DFT results

| Compound | Space group | System | Functional | Remark | Result |
|---|---|---|---|---|---|
| RuCuNb$_2$ | P4/mmm | - | GGA-PBE | - | density of states within about 0.2 eV of the Fermi level 0.790 states/eV per atom; mean Fermi velocity 3.319 10⁵ m/s |
| SnSi2 | I4/mmm | - | SevenNet-0 (machine-learned potential) | - | volume 20.5 Å³ per atom |
| In2GaAlO6 | Cm | - | GGA-PBE | - | computed band gap 1.57 eV |
| Sn3Ge3N8 | Pm | +1.5% biaxial strain in the (100) plane | SevenNet-l3i5+D3(BJ) (machine-learned potential) | - | volume 14.8 Å³ per atom |
| NiAs-type MgTe | P63/mmc | +1% biaxial strain in the (10-10) plane | SevenNet-l3i5+D3(BJ) (machine-learned potential) | - | energy relative to the unstrained cell 1.252 meV/atom; mean in-plane stress, positive in tension 0.780 GPa |
| ordered ZnSe$_{0.75}$Te$_{0.25}$ | P3m1 | - | GW (G0W0@PBE) | - | computed smallest direct gap 1.414 eV |
| Sr2TiSnO6 | I4/m | -0.75% uniaxial strain along [001] | GGA-PBEsol | - | energy relative to the unstrained cell 0.615 meV/atom; uniaxial stress, positive in tension -1.949 GPa |
| Pb$_2$RuNbO$_6$ | I4/m | - | DFT-LDA | - | computed band gap 0.00 eV |
| TiCrS$_4$ | P-6m2 | - | HSE | doubtful | computed smallest direct gap 0.961 eV |
| Al$_4$N$_3$P | P3m1 | - | r²SCAN | doubtful: it includes the strain energy of another functional's geometry | formation energy -0.78 eV per atom |
| PdNiTe$_4$ | P2/m | - | PBE+D3(BJ) | - | shortest distance from Te to its first shell of neighbours 2.582 Å; longest distance from Te to its first shell of neighbours 2.699 Å |
| BiTaCl$_8$ | P2 | - | PBE+D3(BJ) | - | bulk modulus 10 GPa |